Calculated properties

With ωB97M-V/SMD//B3LYP-D4 with 12 explicit outer waters, we obtain for aqueous P2O7⁴⁻ (singlet; ligand, in any protonation state: pyrophosphate) a mean total intrinsic atomic orbital charge on the outer waters of -1.11 e.
With PBE0-D3(BJ), we obtain for gaseous Al(dmap)3 (dmap: 1-dimethylamino-2-propoxo) a dipole moment of 0.71 D, a HOMO energy of -6.14 eV, a computed HOMO-LUMO gap of 5.93 eV, a zero-point energy of 1368.1 kJ/mol, a standard entropy at 298 K of 716 J/(mol K) and a harmonic wavenumber of the strongest infrared band of 3018 cm-1.
Calculations on polar orthorhombic (Pca21) ZrO2 with Cd on 9.38% of the cation sites and compensating vacancies on 4.69% of the O sites (stress-free, one quasi-random Zr29Cd3O61 cell, single domain, axis 1 the long one and 3 along the polarization as counted from fluorite) with r2SCAN+rVV10 (remark: not checked against measurements; the polar phase is strongly distorted) yield a piezoelectric constant e33 of 0.81 C/m², a piezoelectric constant e31 of 1.74 C/m², a piezoelectric constant e32 of -0.90 C/m², a piezoelectric constant e15 of 0.46 C/m² and a piezoelectric constant e24 of 0.76 C/m².
With HSE06 on r2SCAN geometries, we obtain for an In atom (bonded to 5 O and 1 H; to 6 O without the defect; 2.06 Å from the defect) at an O vacancy holding one H (charge -1; as H on metal; the missing O was bonded to 2 In and 2 Zn; nearest metals Zn at 1.8 Å, In at 2.1 Å, Zn at 2.1 Å, In at 2.4 Å and Ga at 3.3 Å) in melt-quenched amorphous InGaZnO4 (quench rate 270 K/ps) (remark: such values missed their lab check, which had only other elements; a learned potential made the glass; it may ionize in a larger cell; metals trap two of the electrons, and in HSE06 such forms are almost never as stable as charge +1) a quadrupole coupling C_Q of ¹¹⁵In of 284 MHz.
Calculations on an inhibitor layer of (dimethylamino)trimethylsilane (bound by SiMe3(NMe2) → SiC5H14N* + ½ H2) on clean (100)-oriented TiN surface (1.78 nm² surface unit cell) with RPBE//r2SCAN+rVV10 (remark: r2SCAN+rVV10 missed its lab check on layers' densities and losses; its electronic state is in doubt; this layer may not form) yield a reaction energy per added molecule (from 0 to 0.6 per nm²) of 0.97 eV, a reaction energy per added molecule (from 0.6 to 1.1 per nm²) of 1.08 eV, a reaction energy per added molecule (from 1.1 to 1.7 per nm²) of 1.28 eV, a reaction energy per added molecule (from 1.7 to 2.2 per nm²) of 1.95 eV and a reaction energy per added molecule (from 2.2 to 2.8 per nm²) of 3.14 eV.
With HSE06, we obtain for a tin substitutional (SnSi) in silicon (Si) (charge state q = 0) a distance from Sn to Si (the 4 nearest Si) of 2.52 Å and a stretching force constant between Sn and Si (the 4 nearest Si) of 8.4 eV/Å².
With LAK on r2SCAN geometries, we obtain for an H atom (neighbours Ga at 1.63 Å (which has 4 O), In at 1.91 Å (5 O); nearest O at 2.32 and 2.42 Å) at interstitial H (charge -1; as H on metal; nearest metals Ga at 1.6 Å, In at 1.9 Å, Ga at 2.7 Å, Zn at 3.1 Å and Ga at 3.2 Å) in amorphous In-Ga-Zn-O (In:Ga:Zn = 2:2:1) (remark: such values missed their lab check, which had only other elements; a learned potential made the glass; usually not the lowest form at this charge) a quadrupole coupling C_Q of ²H of 0.089 MHz and a field-gradient asymmetry η of 0.08.
Calculations on tungsten vacancy hopping in tungsten semicarbide (W2C) [#162] (native-atom diffusion, not impurity diffusion) with r2SCAN (remark: not checked against measurements; activation energies built on it missed their lab check) yield a migration barrier (along [001]) of 2.68 eV and a upper bound on the migration barrier (in all three dimensions) of 3.04 eV.
With LAK on r2SCAN geometries, we obtain for a Ga atom (neighbours O at 1.80, 1.84, 1.84 and 1.85 Å; nearest metal Zn at 2.79 Å; 3.42 Å from the defect) at an O vacancy holding one H (charge 0; as H on metal; the missing O was bonded to 1 Ga and 3 Zn; nearest metals Zn at 1.7 Å, Zn at 2.0 Å, Ga at 2.2 Å, Zn at 2.7 Å and Ga at 3.3 Å) in amorphous GaZnO_x (Ga/Zn = 1/1) (remark: a learned potential made the glass; this form is never the stable one in HSE06) a net s spin on the atom (in its PAW sphere) of -0.002 electrons, a net p spin on the atom (in its PAW sphere) of -0.004 electrons and a net d spin on the atom (in its PAW sphere) of -0.001 electrons.
With scalar-relativistic PBE0, we obtain for an isolated pair of neutral He and N atoms (lowest electronic state found, classical scattering by the repulsive part of the potential, by centre-of-mass energy) (remark: not checked against measurements) a momentum-transfer cross section (at 100 eV) of 0.570 Å², a momentum-transfer cross section (at 300 eV) of 0.255 Å², a momentum-transfer cross section (at 1000 eV) of 0.0758 Å² and a momentum-transfer cross section (at 3000 eV) of 0.0184 Å².
Calculations on a surface O atom (bonded to H and Si, and to Zr of the adsorbate; level with the adsorbate-free surface's top heavy atom) beside the adsorbed product of the step O-Zr(NMe2)3* + H2O → O-Zr(NMe2)2(OH)* + HNMe2 (earlier: Zr(NMe2)4 binds at O-H and loses NMe2 as HNMe2) on (101) surface of α-cristobalite SiO2 with a single-silanol density of 4.9 nm⁻² (adsorbate coverage of 0.61 per nm²) with HSE06 ΔSCF on r2SCAN+rVV10 geometries (remark: its lab check passed, but had no case like this; the product may have lower forms) yield a core-level O 1s binding energy (from the vacuum level of the adsorbate-free surface, calibrated to one measured line) of 539.29 eV and a core-level O 1s binding-energy shift (relative to the substrate's own line) of 1.34 eV.
With r2SCAN, we obtain for interstitial H in amorphous In-W oxide (In:W = 14:1) (charge -1, with H bonded to In at 1.83 Å, In at 1.83 Å, In at 2.38 Å, and 2.38 Å from the nearest O) (remark: a learned potential made the glass; this method's wavenumbers just missed their lab check) a highest harmonic wavenumber of H of 1800 cm-1 and a Bader charge of H of -0.44 e.
With a collision-limit estimate on PBE0-D3(BJ), we obtain for the gas-phase reaction Sc(NH2)3 → Sc(NH2)2 + NH2 (remark: not checked against measurements) a log10 of an upper bound on the high-pressure rate constant in s⁻¹ (200 °C) of -26.9, a log10 of an upper bound on the high-pressure rate constant in s⁻¹ (300 °C) of -19.0 and a log10 of an upper bound on the high-pressure rate constant in s⁻¹ (400 °C) of -13.5.
Calculations on electron ionization of gaseous SnCl2(C2H4) with neutral loss of SnCl2 to leave C2H4⁺ and 2 free electrons with PBE0-D3(BJ)//ωB97X-D3(BJ) (remark: not checked against measurements) yield a thermochemical threshold energy at 0 K of 10.59 eV.
With scalar-relativistic r2SCAN, we obtain for the isolated neutral Mg–La diatomic system (interaction energy as a fraction of the bare internuclear repulsion, lowest state identified) (remark: not checked against measurements; r2SCAN's free La atom has a configuration that isn't the lowest in CCSD(T)) a screening function (2.6 Å apart) of 1.44e-05 and a screening function (2.8 Å apart) of -9.79e-05.
Calculations on a free-standing (112) film of 8 cation layers cut from tetragonal (P42/nmc) HfO2 (indexed on a 3.6 × 3.6 × 5.2 Å cell, with 2 × (O replaced by 2 F) on each face per 36 Å² cell) with r2SCAN+rVV10 (remark: not checked against measurements; it may have no barrier to the lower form; only metastable) yield an effective coordination number in cation layer 7 (counted from the face with the higher vacuum level) of 6.6 and an effective coordination number in cation layer 8 (counted from the face with the higher vacuum level) of 5.3.